Within SevenNet-0 (machine-learned potential), Ta2VCN2 (P3m1) is found to have an incompressibility of 273 GPa. rock-salt yttrium monoantimonide (Fm-3m) was studied in PET-OMAD-S (machine-learned potential), where its incompressibility equals 66 GPa. When it is measured, the bulk modulus is 66 GPa (NaCl type).